Compound  Space group  Case  Functional  Remark  Average in-plane stress (tensile positive) [GPa]
SrHfO3  P4/mbm  -4.5% biaxial strain in (110), no Poisson relaxation  DFT-PBEsol  -  -25.19
wurtzite GaN  P63mc  +3% biaxial strain in the (11-20) plane, other dimensions held  DFT-PBEsol  doubtful  11.91
In2Ga2AlSb5  Imm2  +1.5% (001) biaxial strain  PBE+D3(BJ)  -  0.959
MoW2N3  P-62c  +1% biaxial strain in the (11-20) plane  DFT-PBEsol  -  7.687
BaPbO3  Imma  +2.4% biaxial strain in the (001) plane, other dimensions held  DFT-PBE  -  4.600
AlPO4  P63mc  -2.4% biaxial strain in the (0001) plane  DFT-PBE  -  -5.123
In2SbBi  P4mm  +2.4% biaxial strain in (110), no Poisson relaxation  PBE+D3(BJ)  -  1.899
stannite Cu2CdSnSe4  -  +3% (001) biaxial strain  DFT-PBE  doubtful  1.628